First-principles data

Ag₃BiS₃ in R3c, No. 161 by DFT-r2SCAN → hole mass (in the ab plane) 0.43 m_e, hole mass (along c) 0.85 m_e
FeInF₃ in I4/mcm, No. 140 by r2SCAN+U → formation energy -2.2 eV/atom
Sr₅Ca₄ in I4/mmm, No. 139 by DFT-r2SCAN → field gradient Vzz (Ca) -0.09 ×10²¹ V/m², field gradient's asymmetry (Ca) 0.84, quadrupole coupling size (Ca) 0.088 MHz, highest NQR line (Ca) 0.017 MHz
ThSiTe in I4/mmm, No. 139 by r2SCAN+rVV10 → bulk modulus 81 GPa
ScCo₅ in F4̄3m, No. 216 by DFT-r2SCAN → magnetisation 1.22 T, spin polarisation at Fermi level -74 %
Ba2Mg3GaGe4 in P-4m2 by DFT-r2SCAN → absorption of a small sphere in water (400 to 700 nm) 12 μm²/μm³, absorption of a small sphere in water (700 to 1350 nm) 7.3 μm²/μm³
TiPdGe in P6̄2m, No. 189 by DFT-HSE06 → calculated band gap 0.0 eV
Fe2Pd3Cu in P4/mmm by DFT-r2SCAN → shear modulus 59.1 GPa, Young's modulus 159 GPa, Poisson ratio 0.35, density 10.1 g/cm³, hydrostatic bulk modulus 175 GPa, universal anisotropy index 0.99
PbFeIO₆ in P312, No. 149 by DFT-r2SCAN → magnetic moment 0.0 μB/atom
Pd₇ZnSb₂Te₂ in I4/mmm, No. 139, Sb-121 Moessbauer spectrometry by DFT-r2SCAN → isomer shift against InSb (Sb) -0.31 mm/s, quadrupole coupling (Sb) 8.43 mm/s, field gradient Vzz (Sb) -19.2 ×10²¹ V/m², field gradient's asymmetry (Sb) 0.00
Cu4Au in I4/m by DFT-r2SCAN → mean Bader charge (Cu) 0.15 e, mean Bader charge (Au) -0.59 e
NiPt2Sn4 in R-3m by DFT-r2SCAN → field gradient Vzz (Ni) -5.24 ×10²¹ V/m², field gradient's asymmetry (Ni) 0.00, quadrupole coupling size (Ni) 20.5 MHz, highest NQR line (Ni) 10.3 MHz
AcH(CN2) in P21/m by DFT-r2SCAN → volume 14 Å³/atom
La₄GeSbSe₂ in P2/m, No. 10 by r2SCAN+rVV10 → band centre from the Fermi level (filled shells, Ge 4p) -1.28 eV, electrons per atom (filled shells, Sb 5s) 1.4, band centre from the Fermi level (filled shells, Sb 5s) -9.11 eV, electrons per atom (filled shells, Sb 5p) 3.7, band centre from the Fermi level (filled shells, Sb 5p) -2.25 eV, electrons per atom (filled shells, Se 4p) 4.6
WPd₆Al in P4/mmm, No. 123 by DFT-r2SCAN → magnetisation 0.064 T, spin polarisation at Fermi level 34 %
KLuNiO₃ in Cmcm, No. 63 by r2SCAN+U → electron effective mass 8.00 m_e
CsNa₂Bi in Pmmn, No. 59 by r2SCAN+rVV10 → electron mass (along a) 0.099 m_e, electron mass (along c) 0.11 m_e, electron mass (along b) 0.15 m_e
NbMnRu₂ in Fm3̄m, No. 225 by DFT-r2SCAN → interband ε2 (3 eV) 31, interband ε2 (5 eV) 12
AlPO₄ in P2₁, No. 4 by DFT-r2SCAN → elastic constant (C44) 24.6 GPa, elastic constant (C55) 12.4 GPa, elastic constant (C66) 18.9 GPa, elastic constant (C15) -1.6 GPa, elastic constant (C25) 3.2 GPa, elastic constant (C35) 1.5 GPa
C₁₂H₂₀O₄ in P2₁, No. 4 by r2SCAN+rVV10 → formation energy -0.3 eV/atom
Ti₄NbBi₄ in I4/m, No. 87 by DFT-r2SCAN → site moments (Ti) 0.43 μB, site moments (Nb) -0.18 μB
LiAtO3 in P63 by DFT-r2SCAN → formation energy -1.0 eV/atom
C₁₇H₁₄ClCuN₅O₂ in P1̄, No. 2 by r2SCAN+rVV10 → magnetic moment 0.0 μB/atom
Nb₂RhPd in P4/mmm, No. 123 by DFT-r2SCAN → bulk modulus 218 GPa